Computed values

La3O4 in No. 12
functional: r2SCAN
magnetic moment: 0.0 μB/atom

La2NPSe4 in No. 14
functional: r2SCAN
magnetic moment: 0.0 μB/atom

BaFe4Ge6Ru2Sr2 in No. 139
functional: r2SCAN
magnetic moment: 0.0 μB/atom

AsInSe3 in No. 12
functional: r2SCAN+rVV10
volume: 25 Å³/atom

AgFeNiO5Ti in No. 31
functional: r2SCAN+U
formation energy: -1.9 eV/atom

Cu2SnTaTe5 in No. 3
functional: r2SCAN+rVV10
density: 6.85 g/cm³
energy above competing phases: 47 meV/atom
cohesive energy: 3.87 eV/atom
states at Fermi level: 0.18 per eV per atom

AgFe2Pd in No. 123
functional: r2SCAN
density: 9.62 g/cm³
energy above competing phases: -4 meV/atom
cohesive energy: 4.15 eV/atom
states at Fermi level: 0.46 per eV per atom

ORhSe in No. 14
functional: r2SCAN+rVV10
volume: 14 Å³/atom